Calculated properties

C20H20S2 in No. 2, at 2 GPa
functional: r2SCAN+D3(BJ)
cell length a: 4.308 Å
length of lattice vector b: 7.560 Å
c: 10.80 Å
D_calc: 1.554 g/cm3
mean distance to the closest neighbouring atom: 1.174 Å
shortest H–X distance (X in the first shell): 1.079 Å